Within r²SCAN, a Ga atom (bonded to 4 O; 3.43 Å from the defect) at an O vacancy (charge 0; the missing O was bonded to 3 Ga; nearest metals Ga at 1.5 Å, Ga at 1.6 Å, Ga at 2.4 Å, In at 3.4 Å and Ga at 3.4 Å) in amorphous indium gallium oxide with an atomic In:Ga ratio of 1:1 (remark: such values missed their lab check; a learned potential made the glass) is found to have a NQCC C_Q for Ga-71 of 14.6 MHz and a ηQ of 0.68. The step running along [01-1] that results from misorientation towards (111) on the (211) surface of W (Im-3m) (unreconstructed, one layer high, from the vicinal (433) surface with terraces 6.4 Å wide) was studied in PBEsol (remark: such dipoles came out smaller than the few measured ones), where its step dipole per period along the edge (positive values lower the work function) equals 0.174 D. The hydrogen interstitial adjacent to sulfur incorporated on the oxygen sublattice in baddeleyite-type HfO2 (on the O site with 3 Hf neighbours at a mean 2.08 Å, net spin 1 μB at charge 0 and 0 μB at charge -1) was studied in DD-r2SCAN (remark: one charge is never the lowest (negative U); from an extrapolated curve; such barriers missed their lab check, and real ones can be far lower), where its classical barrier to electron trapping by the defect in charge state 0, from configuration-coordinate curves equals 0.29 eV. Within DD-r2SCAN, As on Zr's site in monoclinic ZrO2 (P21/c) (net spin 0 μB at charge +1 and 1 μB at charge 0) (remark: one charge is never the lowest (negative U); one vibration describes it poorly; the host also self-traps holes; such values missed their lab check) is found to have an emission FWHM at 0 K for hole capture in charge state 0 of 0.47 eV. One Kr atom in non-crystalline TiSi2O6 was studied in transition-state theory on PBE0-D3(BJ) on r2SCAN+rVV10 geometries (remark: not checked against measurements; a learned potential made the glass; uncertain by an order of magnitude or more; a real film may be far more permeable), where its common logarithm of the infinite-dilution permeability in mol m⁻¹ s⁻¹ Pa⁻¹ at T = 25 °C (median of 5 supercells) equals -49.1, its common logarithm of the infinite-dilution permeability in mol m⁻¹ s⁻¹ Pa⁻¹ at T = 200 °C (median of 5 supercells) equals -36.2, its common logarithm of the infinite-dilution permeability in mol m⁻¹ s⁻¹ Pa⁻¹ at T = 400 °C (median of 5 supercells) equals -29.7 and its common logarithm of the infinite-dilution permeability in mol m⁻¹ s⁻¹ Pa⁻¹ at T = 900 °C (median of 5 supercells) equals -23.1. a shorted capacitor of polar (Pca21) Hf0.5Zr0.5O2 (001) between O-ended RuO2(100) electrodes (8 cation planes thick, ordered alloy, rutile RuO2 strained to fit the film, abrupt single-domain model, polarization counted from cubic fluorite, with 1 O removed for each outermost cation at its top interface, at the top electrode) was studied in spin-polarized r2SCAN+rVV10 on geometries relaxed without spin (remark: the same calculation in r2SCAN+rVV10 missed its lab check; an electrode reconstructed; sensitive to spin; includes any change in the interface's bonding), where its ΔΦB for electrons (P away from electrode − P toward electrode) equals -0.15 eV. An O atom (bonded to 1 In and 3 Zn; to 4 Zn without the defect; 2.79 Å from the defect) at interstitial H (charge -1; as H on metal; nearest metals Zn at 1.7 Å, Zn at 1.7 Å, Zn at 2.5 Å, Zn at 2.7 Å and In at 3.0 Å) in non-crystalline In–Ga–Zn oxide with [In]:[Ga]:[Zn] = 2:1:3 was studied in LAK on r2SCAN geometries (remark: such values missed their lab check; a learned potential made the glass; usually not the lowest form at this charge; includes a lasting rearrangement of the glass), where its ¹⁷O quadrupole coupling constant (C_Q) equals 2.52 MHz. Within RPBE//r2SCAN+rVV10, the reaction O-Sn(iPr)(NMe2)2* + H2O → O-Sn(iPr)(NMe2)(OH)* + HNMe2 (co-reactant's ligand exchange; following O-H* + Sn(iPr)(NMe2)3 → O-Sn(iPr)(NMe2)2* + HNMe2; the grafted Sn is bonded to one O of the surface) on hydroxylated rutile SnO2(110) with 4.7 terminal OH and 4.7 bridging OH per nm² (1.29 nm² cell) (remark: not checked against measurements; other bonds change too; sensitive to the slab's thickness) is found to have an energy of the separated products relative to the separated reactants of -0.69 eV, a reaction energy to the adsorbed product state, referenced to the separated reactants, before desorption of -0.30 eV and an energy cost of desorbing the gaseous product from the surface of -0.39 eV. Within ωB97M-V/SMD//B3LYP-D4, the first intermediate in the aqueous cleavage of the Si-Si bond of SiH(OSiH3)2-SiH3 (a cluster model of silicon's native oxide) by water (helped by NH3) (3 further explicit waters, etchant at 1 mol/L, associative path; at this point: adduct) is found to have a Si-Si WBO (bond to leaving group) of 0.90, an IAO atomic charge at the Si centre of 1.22 e and a leaving Si atom charge (IAO) of 0.28 e. Within r2SCAN+rVV10, GaN(0001) with NH2 on three of every four top Ga atoms and NH3 on the fourth, with adsorbed N2 (coverage 0.95 per nm², intact) (remark: the slab has an unscreened polarization field) is found to have a shortest nonbonded N···H distance between adsorbate N and surface H of 2.87 Å and a largest Δr(N–N) upon adsorption of 0.000 Å. Within r2SCAN+rVV10, La-Ta co-doped m-ZrO2 (P21/c), 6.25 cat% La and 6.25 cat% Ta (clamped to the polar phase's (001) plane at 0% biaxial strain, in its own lowest orientation, one quasi-random Zr28La2Ta2O64 cell) (remark: not checked against measurements) is found to have a ΔE vs. polar Pca21 film of -12.5 meV per formula unit. Fe on Si's site in β-Si3N4 (P63/m) (charge -2, 4 unpaired electrons) was studied in HSE06 (partly with r2SCAN force constants) + T-matrix (remark: not checked against measurements; the defect's scattering is probably a little low; a charged defect's resonance can depend on the cell's size; leaves out scattering by the defect's spin or reorientation; this method makes the pure crystal's conductivity far too high), where its lowest phonon scattering resonance frequency (sharp or broad) from phase-shift analysis equals 3.9 THz. Within r2SCAN ΔSCF on r2SCAN+rVV10 geometries, a Cl atom (in Cl3Si; bonded to Si, and to Al of the surface; Cl-Si 2.24 Å, Cl-surface Al 2.34 Å) of the adsorbed product of the step Si2Cl6 → SiCl3* + SiCl3* (SiCl3 = trichlorosilyl) on bare, unpassivated (10-10) AlN (coverage 1.08 per nm²) (remark: its lab check passed, but had no case like this; the product may have lower forms) is found to have a Cl 2p3/2 BE (vs. E_vac of the adsorbate-free surface, one-point calibration to experiment) of 204.80 eV. Within r²SCAN, an O atom (bonded to 4 Zn; 3.06 Å from the defect) at an O vacancy holding two H (charge 0; as two H on metals; the missing O was bonded to 1 In and 3 Zn; nearest metals Zn at 1.9 Å, Zn at 2.0 Å, In at 2.1 Å, Zn at 2.7 Å and Zn at 2.9 Å) in amorphous indium zinc oxide with an atomic In:Zn ratio of 1:2 (remark: such values missed their lab check; a learned potential made the glass) is found to have a ¹⁷O quadrupole coupling constant (C_Q) of -2.70 MHz and a ηQ of 0.73. Within r2SCAN+rVV10, the band of the Al-O stretch of O bonded to Al, Ga and In (mixed with the In-O stretch of O bonded to Al, Ga and In; one mode per cell) at the reacting site before the step O-AlMe(OiPr)* + H2O → O-Al(OH)(OiPr)* + CH4 (earlier: AlMe2(OiPr) monomer binds at O-H and loses Me as CH4) on amorphous InGaZnO4 surface model (OH coverage = 6.9 nm⁻²) (1.2 nm² cell) (remark: such values missed their lab check in r2SCAN+rVV10; one small patch, and a learned potential made the glass) is found to have a harmonic normal-mode frequency of 750 cm-1 and a vibrational wavenumber in the harmonic approximation with hydrogen exchanged for deuterium of 748 cm-1. Within HSE06, vanadium incorporated on the germanium sublattice in rutile GeO2 (charge 0, spin 1/2, about D2h symmetry, nucleus: Ge with 6 O at 1.88 to 1.91 Å, 3.43 Å from the atom with the most spin, mean of 4 alike) (remark: the isotropic part lacks core polarization) is found to have a ⁷³Ge hyperfine principal value A1 (ordered by increasing magnitude) of -4.80 MHz, an intermediate-magnitude principal value of the ⁷³Ge hyperfine tensor of -4.83 MHz and a largest-magnitude principal value of the ⁷³Ge hyperfine tensor of -5.57 MHz.